Computed values

* Ag6ZnGa5 [C2/m], neutral silver on the gallium site (next to 6 Ag and 6 Ga), 36-atom simulation cell, with respect to the elemental phases: PET-OMAD-S (machine-learned potential) (remark: doubtful: it relaxed to a cell whose proportions differ from the given one's by over 8%) formation energy -0.06 eV